| Compound | Case | Theory | Remark | Length of the armchair lattice vector [Å] | Lattice constant along the zigzag direction [Å] | Thickness measured from the bottom atomic plane to the top atomic plane [Å] | Cation off-centering along the armchair direction [Å] | 2D polarisation P∥ parallel to the layer [pC/m] | Electrostatic potential offset of the upper vacuum from the lower vacuum [V] |
|---|---|---|---|---|---|---|---|---|---|
| SnS-type PbSnSSe monolayer with Sn and Se on top and Pb and S on the bottom | relaxed from a polar start | r²SCAN+rVV10 | not checked against measurements | 4.283 | 4.217 | 2.85 | 0.185 | 159 | -0.791 |
| monolayer of SnS-type PbGeSe2 whose upper sublayer holds Ge and Se and whose lower sublayer holds Pb and Se | relaxed from a polar start | r²SCAN+rVV10 | not checked against measurements; another form is lower than the polar one | 4.494 | 4.088 | 2.75 | 0.379 | 304 | -1.106 |